1. thortveitite-type In2Ge2O7, germanium-site tellurium, site fraction 1/6: DFT (PBEsol) energy of substitution 3.14 eV
2. Ta4Ru [I4/m], (110) surface, 10.2 Å film: DFT (PBEsol) γ_surf 3.43 J/m^2